First-principles data

According to DFT-PBEsol, Al3 Ru1 Ta2 [#194] (remark: without LO-TO splitting) has a highest optical phonon frequency at Γ of 544 cm^-1.
At the rigid-ion Morse (force field) level, Ge1 Ni1 O3 [#148] (remark: without LO-TO splitting) shows a highest optical phonon frequency at Γ of 869 cm^-1.
At the DFT-PBEsol level, Cu3 Fe1 Zr4 [#123] (remark: without LO-TO splitting) shows a highest optical phonon frequency at Γ of 217 cm^-1.
According to DFT-PBEsol, Pt1 Sb1 Se1 [#31] (remark: without LO-TO splitting) has a highest optical phonon frequency at Γ of 210 cm^-1.
At the EAM (force field) level, Co4 Ni1 Pd1 [#156] (remark: without LO-TO splitting) shows a highest optical phonon frequency at Γ of 309 cm^-1.
At the PET-OMAD-S+D3(BJ) (machine-learned potential) level, Be1 Te2 Zn1 [#122] (remark: without LO-TO splitting) shows a highest optical phonon frequency at Γ of 510 cm^-1.
According to MACE-MPA-0 (machine-learned potential), Ag1 Zn1 Zr4 [#123] (remark: without LO-TO splitting) has a highest optical phonon frequency at Γ of 188 cm^-1.
According to DFT-PBEsol, Co1 Cu5 Ni2 [#160] (remark: without LO-TO splitting) has a highest optical phonon frequency at Γ of 295 cm^-1.
According to DFT-PBEsol, Hg2 S2 Te3 Zn3 [#44] (remark: without LO-TO splitting) has a highest optical phonon frequency at Γ of 267 cm^-1.
According to EAM (force field), Al1 Cu2 Ti1 [#194] (remark: without LO-TO splitting) has a highest optical phonon frequency at Γ of 287 cm^-1.
According to MACE-MPA-0 (machine-learned potential), Si2 Ta2 Zr1 [#127] (remark: without LO-TO splitting) has a highest optical phonon frequency at Γ of 368 cm^-1.
According to PET-MAD-S 1.6 (machine-learned potential), Rb2WF4Cl2 [C2/m] (remark: without LO-TO splitting) has a highest optical phonon frequency at Γ of 602 cm^-1.
At the DFT-PBEsol level, Ga1 Rh2 Sc4 [#166] (remark: without LO-TO splitting) shows a highest optical phonon frequency at Γ of 253 cm^-1.
At the DFT-PBEsol level, Cu1 Hf1 Sc2 [#123] (remark: without LO-TO splitting) shows a highest optical phonon frequency at Γ of 200 cm^-1.
According to DFT-PBEsol, Cd1 Hg2 Se5 Zn2 [#160] (remark: without LO-TO splitting) has a highest optical phonon frequency at Γ of 221 cm^-1.
At the PET-OMAD-S (machine-learned potential) level, Ba3 N1 Sn1 [#194] (remark: without LO-TO splitting) shows a highest optical phonon frequency at Γ of 414 cm^-1.